Within r²SCAN+rVV10, the reaction Si-O + H2S → Si-SH + H-O of one molecule with one Si-O bond in amorphous organosilicate dielectric (SiCOH) averaging 0.67 methyl groups per silicon atom (simulated as Si27C18O45H54) (representative site, bond length 1.63 Å, first shell of attacked Si: 3 O + 1 C, first shell of leaving O: 2 Si at 148° to the bond, transition-state value) (remark: the glass is a bond-switching model) is found to have a Si–O distance (attacked atom to leaving atom) of 1.95 Å, a distance of the molecule's sulfur atom from the attacked silicon atom of 2.50 Å, a distance between the attacking molecule's sulfur and the transferring hydrogen of 1.84 Å and an O···H distance (leaving atom to transferred atom) of 1.05 Å. Within r²SCAN+rVV10, the reaction Si-O + NH3 → Si-NH2 + H-O of one molecule with one Si-O bond in amorphous SiO2 (at one 1.61 Å bond picked as typical, with the attacked Si bonded to 4 O, and the leaving O to 2 Si at an angle of 158° to the bond, with the molecule beside it, before it reacts) (remark: a learned potential made the glass; other bonds change too) is found to have a Si–O distance (attacked atom to leaving atom) of 1.61 Å, a distance of the molecule's nitrogen atom from the attacked silicon atom of 3.77 Å, a distance between the attacking molecule's nitrogen and the transferring hydrogen of 1.02 Å and an O···H distance (leaving atom to transferred atom) of 2.84 Å.